DFT results

YPt₂Ga (P6₃/mmc, no. 194) by r2SCAN meta-GGA => ρλ figure of merit along the worst transport axis 15.5 ×10⁻¹⁶ Ω m²
Li₂CaNpTe₄ (P2/m, no. 10) by r2SCAN+rVV10 => convex hull distance ΔE_hull 71 meV/atom, atomisation energy per atom 3.85 eV/atom, ρ_calc 5.73 g/cm^3, ΔE_f with SOC -1.295 eV/atom
Hf₆Sn₂P (P6̄2m, no. 189) by r2SCAN meta-GGA => cell volume per atom 20.5 Å³/atom
Sc₂CoAg (P4/mmm, no. 123) by r2SCAN meta-GGA => reflectivity at 450 nm 43 %, reflectivity at 550 nm 44 %, reflectivity at 633 nm 47 %, reflectivity at 650 nm 46 %
C₁₀H₈CdCl₂I₂N₂ (P2₁/c, no. 14) by r2SCAN+rVV10 => Cl quadrupolar coupling magnitude 70.8 MHz, position of the highest-frequency peak in the chlorine NQR spectrum 35.4 MHz
Y₄CSe (C2/c, no. 15) by r2SCAN meta-GGA => mean atoms-in-molecules (AIM) basin volume for Y 24.9 Å³, mean atoms-in-molecules (AIM) basin volume for C 22.8 Å³, mean atoms-in-molecules (AIM) basin volume for Se 32.2 Å³
Zr₃NbIn₂ (Cmmm, no. 65) by r2SCAN meta-GGA => DOS at E_F 0.61 per eV per atom
EuY3V4O16 (C222) by r2SCAN meta-GGA => magnetic polarization J 0.22 T